Calculated properties

NaTiBi (space group I4/mmm), face: (0 0 1) | a learned potential, on slabs that it relaxed and DFT didn't | weighted surface energy ⟨γ⟩ from the Wulff construction (slabs optimised with an ML potential, not with DFT): 0.50 J m-2 | percentage area of the dominant form in the equilibrium habit, from slabs optimised with a machine-learned interatomic potential and not DFT: 51 % | flatness of the Wulff construction from slabs optimized with a machine-learned interatomic potential and not with DFT: 2.37 | elongation of the Wulff polyhedron based on surface slabs relaxed by a machine-learned force field instead of DFT: 1 | equilibrium morphology sphericity (slabs optimised by ML potential, not by DFT): 0.81 | A({001})/A_total in the Wulff construction (slabs relaxed by MLIP only, not DFT): 51 %
rhombohedral Ti3In2Cl8 (space group R3m) | a learned potential, on slabs that it relaxed and DFT didn't | weighted surface energy ⟨γ⟩ from the Wulff construction (slabs optimised with an ML potential, not with DFT): 0.23 J m-2 | percentage area of the dominant form in the equilibrium habit, from slabs optimised with a machine-learned interatomic potential and not DFT: 52 % | flatness of the Wulff construction from slabs optimized with a machine-learned interatomic potential and not with DFT: 2.11 | elongation of the Wulff polyhedron based on surface slabs relaxed by a machine-learned force field instead of DFT: 1 | equilibrium morphology sphericity (slabs optimised by ML potential, not by DFT): 0.78
rhombohedral Ni4SrO8 (space group R-3m), face: (0 0 1) | a learned potential, on slabs that it relaxed and DFT didn't | weighted surface energy ⟨γ⟩ from the Wulff construction (slabs optimised with an ML potential, not with DFT): 0.97 J m-2 | percentage area of the dominant form in the equilibrium habit, from slabs optimised with a machine-learned interatomic potential and not DFT: 54 % | flatness of the Wulff construction from slabs optimized with a machine-learned interatomic potential and not with DFT: 1.3 | elongation of the Wulff polyhedron based on surface slabs relaxed by a machine-learned force field instead of DFT: 1 | equilibrium morphology sphericity (slabs optimised by ML potential, not by DFT): 0.89 | A({001})/A_total in the Wulff construction (slabs relaxed by MLIP only, not DFT): 0.00 %
trigonal PtNiBa2O6 (space group P-3m1) | a learned potential, on slabs that it relaxed and DFT didn't | weighted surface energy ⟨γ⟩ from the Wulff construction (slabs optimised with an ML potential, not with DFT): 0.92 J m-2 | percentage area of the dominant form in the equilibrium habit, from slabs optimised with a machine-learned interatomic potential and not DFT: 72 % | flatness of the Wulff construction from slabs optimized with a machine-learned interatomic potential and not with DFT: 1 | elongation of the Wulff polyhedron based on surface slabs relaxed by a machine-learned force field instead of DFT: 2.45 | equilibrium morphology sphericity (slabs optimised by ML potential, not by DFT): 0.84